Computed values

| formula | symmetry | theory | DOS within ~0.2 eV of E_F [states/eV per atom] |
|---|---|---|---|
| WHfSe4 | P3m1, No. 156 | rev-vdW-DF2 | 0.318 |